Computed values

LaYIn2 (space group Pmmm) was studied in r²SCAN, where its elastic modulus c44 equals 45.2 GPa, its elastic modulus c55 equals 37.7 GPa and its elastic modulus c66 equals 44.2 GPa.
Sr3AlSi3 (space group C2/m) was studied in r²SCAN, where its elastic modulus c44 equals 38.7 GPa, its elastic modulus c55 equals 32.5 GPa, its elastic modulus c66 equals 26.0 GPa, its elastic modulus c15 equals -0.6 GPa, its elastic modulus c25 equals 3.0 GPa and its elastic modulus c35 equals -2.3 GPa.
VSb(SeO3)4 (space group P21/c) was studied in r²SCAN, where its elastic modulus c46 equals 0.2 GPa.
Within r2SCAN+rVV10, La3SeS2 (space group Immm) is found to have an elastic modulus c11 of 134 GPa, an elastic modulus c12 of 23.7 GPa, an elastic modulus c13 of 91.5 GPa, an elastic modulus c22 of 203 GPa, an elastic modulus c23 of 23.3 GPa and an elastic modulus c33 of 135 GPa.